Computed values

Q: What does r2SCAN+rVV10 give for single-layer HfSe2 capped with an oppositely oriented SnSe2 monolayer in the AbC AcB arrangement (site letters run upward, cations lowercase and anions uppercase, layers constrained to equal in-plane lattice constants) (remark: not checked against measurements)?
A: The vacuum-aligned VBM at Γ (upper-side vacuum) is -5.974 eV, the layer 1 character of the valence-band maximum (bottom layer = 1) is 99 %, the layer 2 character of the valence-band maximum (bottom layer = 1) is 1 %, the E_CBM(M) − E_vac (top side) is -5.202 eV, the fraction of the CBM state localized on layer 1 from the bottom is 2 % and the fraction of the CBM state localized on layer 2 from the bottom is 98 %.

Task: estimate the transition-state theory on RPBE//r2SCAN+rVV10 result for the etch step *WBr + *Br → WBr2(g) (the W is an adatom, and takes Br from the terrace) on W(110) with 0.9 Br/nm² on the terrace (simulation cell with a 1.13 nm² cross-section parallel to the surface) (remark: not checked against measurements; a higher saddle may lie on the way; the initial surface has a lower form; the products lie above the transition state).
Answer: decimal logarithm of the rate constant for surmounting the barrier (s⁻¹) at T = 25 °C 8.1, decimal logarithm of the rate constant for surmounting the barrier (s⁻¹) at T = 250 °C 10.0 and decimal logarithm of the rate constant for surmounting the barrier (s⁻¹) at T = 600 °C 11.1

Task: estimate the r2SCAN+rVV10//rev-vdW-DF2 result for the reaction TaCp(CO)* → Ta(CO)* + (Cp)* on Si-terminated TaSi2(10-12) (remark: this method puts whole depositions too far uphill; the surface itself rearranges).
Answer: reaction energy at infinite separation of the adsorbed species 1.47 eV

Task: estimate the PBEsol on rescaled r2SCAN geometries result for a freestanding 0.71-nm-thick (10-10)-oriented thin film of osmium (Os) (P6_3/mmc, No. 194) (slab of 6 atomic layers cleaved to leave Os 0.79 Å above the underlying plane on each face) (remark: not checked against measurements).
Answer: energy per atom relative to the bulk crystal at 0 K 0.933 eV/atom and (E − E_bulk)/A at 0 K (A the nominal surface area) 3.81 J m-2

Q: What does HSE06 on r2SCAN geometries give for an O atom (bonded to 3 In; 3.50 Å from the defect) at an O vacancy holding two H (charge +2; as one H on metal and a hydroxyl; the missing O was bonded to 3 In; nearest metals In at 2.1 Å, In at 2.1 Å, In at 2.3 Å, In at 3.4 Å and In at 3.6 Å) in amorphous oxide of In and Zn in the atomic ratio 5:1 (remark: such values missed their lab check; a learned potential made the glass; includes a lasting rearrangement of the glass)?
A: The ¹⁷O NMR quadrupolar coupling parameter C_Q is 4.89 MHz.

Q: What does r2SCAN+rVV10 give for the reaction Si-O + HBr → Si-Br + H-O of one molecule with one Si-O bond in organosilicate glass (SiCOH) with CH3/Si = 2/3 (Si27C18O45H54 model) (representative scissile bond of 1.62 Å, attacked Si center bearing 3 O and 1 C, departing O 2-fold coordinated by Si with a bond angle of 150°) (remark: this method missed its lab check on reaction energies; the glass is a bond-switching model)?
A: The ΔG of reaction at 25 °C, 1 bar per gas is 1.18 eV, the ΔG of reaction at 400 °C, 1 bar per gas is 1.74 eV and the ΔG of reaction at 900 °C, 1 bar per gas is 2.45 eV.

Task: estimate the r2SCAN+rVV10 result for rock salt GaN with Gd on 8.33% of the cation sites (stress-free, one quasi-random Ga44Gd4N48 cell).
Answer: average Bader charge of Ga 1.72 e, average Bader charge of Gd 1.95 e and average Bader charge of N -1.74 e

Q: What does r2SCAN+rVV10 give for a surface N atom (bonded to 3 Al, and to Al of the adsorbate; level with the adsorbate-free surface's top heavy atom; one of 2 alike) beside intact adsorbed AlCl3 on bare, unpassivated (10-10) AlN (adsorbed at an areal density of 1.08/nm²) (remark: at best metastable, as a reacted form is lower)?
A: The d_min(N–Al) is 1.83 Å, the longest N-Al bond distance is 1.93 Å and the N–Al bond length to the adsorbate is 1.98 Å.

Task: estimate the DD-r2SCAN result for an interstitial B atom (B(i)) in zincblende Si0.5Ge0.5 (F-43m, No. 216) (atomically ordered alloy, net magnetization 1 μB/cell (q = 0), 0 μB/cell (q = -1), metastable structure at q = -1) (remark: one charge is never the lowest (negative U); a lower electronic state was found; such barriers missed their lab check, and real ones can be far lower).
Answer: classical e⁻ capture barrier (CCD curve crossing, q_initial = 0) 0.01 eV and activation barrier for capture of an electron at charge 0, Marcus model 0.01 eV

Task: estimate the PBEsol result for an interstitial B atom (B(i)) in ruthenium monosilicide (RuSi) (Pm-3m, No. 221) (remark: not checked against measurements).
Answer: defect formation energy relative to the lowest-energy B site at the Ru-rich limit where a native defect becomes spontaneous 1.71 eV, defect formation energy relative to the lowest-energy B site at the Si-rich limit where a native defect becomes spontaneous 0.40 eV and formation energy above that of the most favorable B site, for chemical potentials at the middle of their allowed range 0.94 eV

Q: What does r2SCAN+rVV10 give for the reaction Ta(NMe2)5 → Ta(NMe2)4* + NMe2* (Ta(NMe2)5 = pentakis(dimethylamido)tantalum) on amorphous Al2O3 with 7.2 OH per nm² (1.11 nm² cell) (remark: not checked against measurements; one patch of a glass that a learned potential made; other bonds change too; the slab has a lower form)?
A: The ΔE, separated reactants → adsorbed products, annealed surface is -2.00 eV.

Task: estimate the PBE0-D3(BJ)//ωB97X-D3(BJ) result for the dissociation of SiF2Br2 into SiFBr2 and F in the gas phase (remark: not checked against measurements).
Answer: bond dissociation energy at 0 K 6.34 eV